Calculated properties

compound  symmetry  case  functional  remark  result  lab value
Sr-Hg-Sn compound Sr3Hg2Sn2  Immm, No. 71  -  OFR2  -  density of states N(E) averaged over approximately E_F ± 0.2 eV 0.447 states/eV per atom  -
Co-Pd-Ni compound Co3Pd4Ni  Pmm2, No. 25  -  DFT-r2SCAN  -  density of states N(E) averaged over approximately E_F ± 0.2 eV 0.867 states/eV per atom; spin polarization near the Fermi level -71.57 %; maximum local spin moment 2.169 Bohr magnetons  -
V-Zr compound V4Zr  I4/m, No. 87  -  WC  -  density of states N(E) averaged over approximately E_F ± 0.2 eV 1.593 states/eV per atom  -
Cd1 Ge1 S2  P4/mmm, No. 123  -  LAK  -  density of states N(E) averaged over approximately E_F ± 0.2 eV 0.029 states/eV per atom  -
D022 VPt3  I4/mmm  -  DFT (LDA)  -  density of states N(E) averaged over approximately E_F ± 0.2 eV 0.952 states/eV per atom; average v_F 3.036 10⁵ m/s; spin polarization near the Fermi level 26.13 %; maximum local spin moment 0.553 Bohr magnetons  VPt3 (phase not stated): ordered moment = 1 μB (for V, 1.7 K, atomically ordered)
Mn-Fe-Pb compound MnFe3Pb4  R3, No. 146  -  DFT (LDA)  -  density of states N(E) averaged over approximately E_F ± 0.2 eV 0.903 states/eV per atom; spin polarization near the Fermi level -54.20 %; maximum local spin moment 3.359 Bohr magnetons  -
Fe-Pt-Zn compound FePt5Zn4  P4/mmm, No. 123  -  DFT (LDA)  -  density of states N(E) averaged over approximately E_F ± 0.2 eV 0.381 states/eV per atom; spin polarization near the Fermi level -29.57 %; maximum local spin moment 2.892 Bohr magnetons  -
RuC  Immm  -  DFT-PBEsol  -  density of states N(E) averaged over approximately E_F ± 0.2 eV 0.486 states/eV per atom; average v_F 4.555 10⁵ m/s  -
sudovikovite (platinum diselenide)  -  -0.5% [11-20] uniaxial strain  DFT (LDA)  -  density of states N(E) averaged over approximately E_F ± 0.2 eV 0.281 states/eV per atom; average v_F 4.575 10⁵ m/s; strain energy 0.200 meV per atom; uniaxial tensile stress (negative in compression) -0.597 GPa  -
iridium nickel tin carbide Ir2Ni4Sn2C  P4/mmm, No. 123  -  DFT-PBEsol  -  density of states N(E) averaged over approximately E_F ± 0.2 eV 0.643 states/eV per atom  -
Hf1 Se1 Te1  C2, No. 5  -  DFT (LDA)  -  density of states N(E) averaged over approximately E_F ± 0.2 eV 0.221 states/eV per atom  -
Zr4SnC2Se  P-6m2  -  DFT-r2SCAN  -  density of states N(E) averaged over approximately E_F ± 0.2 eV 0.343 states/eV per atom  -
corundum-type vanadium(III) oxide  R-3c, No. 167  under biaxial strain of +0.5% in the (11-20) plane  DFT-r2SCAN  -  density of states N(E) averaged over approximately E_F ± 0.2 eV 0.500 states/eV per atom; spin polarization near the Fermi level 100 %; maximum local spin moment 1.904 Bohr magnetons; strain energy 0.237 meV per atom; mean in-plane stress (negative in compression) 0.948 GPa  unstrained V2O3 (R-3c): ordered moment = 1.2 μB (for V)
Hg1 Pb3 S3 Se1  Pmmm, No. 47  -  TASK  -  density of states N(E) averaged over approximately E_F ± 0.2 eV 0.030 states/eV per atom  -
Sm-Ag-Zn compound SmAg2Zn  C2/c, No. 15  -  DFT-PBEsol  -  density of states N(E) averaged over approximately E_F ± 0.2 eV 2.908 states/eV per atom; spin polarization near the Fermi level 84.67 %; maximum local spin moment 5.626 Bohr magnetons  -
Au-Pb compound Au7Pb  Fm-3m, No. 225  -  mBEEF  doubtful  density of states N(E) averaged over approximately E_F ± 0.2 eV 0.342 states/eV per atom  -
V-Pt-Ni compound V2PtNi3  P4/mmm, No. 123  lattice parameters set to V2FeNi3 values  DFT-PBEsol  -  density of states N(E) averaged over approximately E_F ± 0.2 eV 1.083 states/eV per atom  -
Y4AuZn  P4/mmm  +1.2% biaxial strain in the (001) plane  AM05  -  density of states N(E) averaged over approximately E_F ± 0.2 eV 1.416 states/eV per atom  -
Sc-Zr-Ag compound Sc4ZrAg  P4/mmm, No. 123  under biaxial strain of +0.8% in the (001) plane  r²SCAN+SOC  -  density of states N(E) averaged over approximately E_F ± 0.2 eV 1.380 states/eV per atom  -
A15 triniobium tin  Pm-3n, No. 223  under biaxial strain of +2% in the (001) plane  DFT-PBEsol  -  density of states N(E) averaged over approximately E_F ± 0.2 eV 1.283 states/eV per atom; mean in-plane stress (negative in compression) 5.055 GPa  -
Co-Pt-Al compound Co3Pt2Al3  R-3m, No. 166  -  DFT-r2SCAN  -  density of states N(E) averaged over approximately E_F ± 0.2 eV 0.488 states/eV per atom; spin polarization near the Fermi level -42.80 %; maximum local spin moment 1.935 Bohr magnetons  -
Hf-Mo compound Hf5Mo4  P-3m1, No. 164  -  DFT (LDA)  -  density of states N(E) averaged over approximately E_F ± 0.2 eV 1.121 states/eV per atom  -
V2FeCu5  P-4m2  -  PBEsol+SOC  doubtful: the average over energy may be far from the value at the Fermi level itself, and can even change the other way  density of states N(E) averaged over approximately E_F ± 0.2 eV 0.807 states/eV per atom  -
LaAu4Sn  F-43m  -  WC  -  density of states N(E) averaged over approximately E_F ± 0.2 eV 0.377 states/eV per atom  -
yttrium iron germanide YFe2Ge2  I4/mmm, No. 139  under biaxial strain of +2.25% in the (001) plane  DFT-PBEsol  -  density of states N(E) averaged over approximately E_F ± 0.2 eV 0.955 states/eV per atom; maximum local spin moment 0.001 Bohr magnetons; strain energy 5.726 meV per atom  -
Y-Tl compound Y3Tl  Pm-3m, No. 221  under biaxial strain of +0.75% in the (111) plane  DFT-r2SCAN  -  density of states N(E) averaged over approximately E_F ± 0.2 eV 1.516 states/eV per atom; average v_F 2.259 10⁵ m/s; strain energy 1.061 meV per atom; mean in-plane stress (negative in compression) 0.698 GPa  -
indium  I4/mmm, No. 139  +2% [001] uniaxial strain  TM  -  density of states N(E) averaged over approximately E_F ± 0.2 eV 0.409 states/eV per atom; average v_F 16.23 10⁵ m/s  -
titanium(III) sulfide  R-3, No. 148  -1.5% [11-20] uniaxial strain  DFT-HSE06  -  density of states N(E) averaged over approximately E_F ± 0.2 eV 0.328 states/eV per atom; strain energy 1.863 meV per atom; uniaxial tensile stress (negative in compression) -2.346 GPa  -
Ag1 In1 Se1 Te1  R3m, No. 160  -  WC  -  density of states N(E) averaged over approximately E_F ± 0.2 eV 0.281 states/eV per atom  -
cobalt aluminum germanide Co2AlGe  Fm-3m, No. 225  -  DFT-PBEsol  -  density of states N(E) averaged over approximately E_F ± 0.2 eV 0.389 states/eV per atom; average v_F 4.804 10⁵ m/s; spin polarization near the Fermi level 34.53 %; Voigt–Reuss–Hill shear modulus 89.60 GPa; VRH-averaged elastic modulus E 233.7 GPa; C11 287.0 GPa  -
indium gallium titanium phosphide InGa2TiP4  P-42m, No. 111  lattice parameters set to InGa2AlP4 values  DFT-r2SCAN  -  density of states N(E) averaged over approximately E_F ± 0.2 eV 0.242 states/eV per atom; spin polarization near the Fermi level 93.27 %; maximum local spin moment 0.758 Bohr magnetons  -
Au4Ga3Sb3  P3m1  -  DFT-r2SCAN  -  density of states N(E) averaged over approximately E_F ± 0.2 eV 0.358 states/eV per atom; Voigt–Reuss–Hill shear modulus 10.25 GPa; VRH-averaged elastic modulus E 29.59 GPa; C11 108.8 GPa; C12 74.20 GPa; C13 73.33 GPa  -